Task: estimate the HSE06+BSE result for rhombohedral GaO₆Sc₃ [R3̄, rhombohedral].
Answer: binding energy of the lowest zero-momentum exciton 0.747 eV, lowest bright exciton energy 5.634 eV and n_BSE(589 nm) 2.121

Q: What does HSE06+BSE give for monoclinic O₆Ti₂Zr [Cm, monoclinic]?
A: The binding energy of the lowest zero-momentum exciton is 0.379 eV and the n_BSE(589 nm) is 2.419.

Q: What does G0W0+BSE give for Cs2FBr [R-3m]?
A: The binding energy of the lowest zero-momentum exciton is 1.053 eV, the lowest bright exciton energy is 6.082 eV and the n_BSE(589 nm) is 1.625.

Task: estimate the HSE06+BSE result for wolframite InO₄Ta (-1% uniaxial strain parallel to [010]).
Answer: binding energy of the lowest zero-momentum exciton 0.516 eV and n_BSE(589 nm) 2.232

Q: What does HSE06+BSE give for monoclinic Ba₂BrCIN₂ [Cm, monoclinic] (P = 6 GPa)?
A: The binding energy of the lowest zero-momentum exciton is 1.052 eV, the lowest bright exciton energy is 4.354 eV and the n_BSE(589 nm) is 2.149.

Q: What does HSE06+BSE give for orthorhombic CsNO₃ [Pmmn, orthorhombic]?
A: The binding energy of the lowest zero-momentum exciton is 4.106 eV.

Task: estimate the HSE06+BSE result for trigonal F₆HfLiTl [P312, trigonal].
Answer: binding energy of the lowest zero-momentum exciton 1.467 eV, lowest bright exciton energy 5.510 eV and n_BSE(589 nm) 1.678

Q: What does HSE06+BSE give for orthorhombic GeO₈Si₂Ti [Immm, orthorhombic] (+1.6% (001) biaxial strain)?
A: The binding energy of the lowest zero-momentum exciton is 0.624 eV and the n_BSE(589 nm) is 2.110.

In experiments on O4SiZr (zircon, I41/amd) at ambient pressure, the refractive index is 1.92 (at 589 nm, 298 K).
Task: estimate the HSE06+BSE result for scheelite-type O₄SiZr (P = 15 GPa).
Answer: binding energy of the lowest zero-momentum exciton 0.776 eV, lowest bright exciton energy 5.473 eV and n_BSE(589 nm) 2.107

Q: What does HSE06+BSE give for K2CaMgF6 [Fm-3m] (on the lattice of Rb2CaMgF6)?
A: The binding energy of the lowest zero-momentum exciton is 1.611 eV and the n_BSE(589 nm) is 1.476.

Task: estimate the HSE06+BSE result for cubic F₆PbSr [Fm3̄m, cubic].
Answer: binding energy of the lowest zero-momentum exciton 3.347 eV, lowest bright exciton energy 3.396 eV and n_BSE(589 nm) 1.511

Task: estimate the HSE06+BSE result for cubic AlBa₂O₆Ta [Fm3̄m, cubic].
Answer: binding energy of the lowest zero-momentum exciton 0.766 eV and n_BSE(589 nm) 2.205

Measurements on unstrained O2Si (tridymite, Cc) find a refractive index of 1.47 (at 589 nm, average over directions). Measurements on unstrained O2Si (α-quartz, P3121) find an exciton binding energy of 0.6 eV (single crystal, approximate, absorption edge minus first exciton peak).
Q: What does HSE06+BSE give for monoclinic O₂Si [Cc, monoclinic] (+1.6% (010) biaxial strain)?
A: The binding energy of the lowest zero-momentum exciton is 1.326 eV and the n_BSE(589 nm) is 1.528.

Q: What does HSE06+BSE give for monoclinic GeKO₅Ta [C2/c, monoclinic]?
A: The binding energy of the lowest zero-momentum exciton is 0.927 eV, the lowest bright exciton energy is 4.419 eV and the n_BSE(589 nm) is 2.019.

Experiment gives unstrained BN (hBN, P63/mmc) an exciton binding energy of 149 meV (single crystal, optical absorption and cathodoluminescence). Experiment gives unstrained BN (hexagonal, P63/mmc) a refractive index of 1.8.
Task: estimate the HSE06+BSE result for h-BN ((0001) plane strained biaxially by +2.4%, remaining dimensions unchanged).
Answer: binding energy of the lowest zero-momentum exciton 0.782 eV, lowest bright exciton energy 5.045 eV and n_BSE(589 nm) 2.200

As measured, S (orthorhombic, Fddd) has a refractive index of 2.04 (at 589 nm, single value).
Task: estimate the HSE06+BSE result for S [P3221].
Answer: binding energy of the lowest zero-momentum exciton 0.761 eV, lowest bright exciton energy 2.981 eV and n_BSE(589 nm) 2.612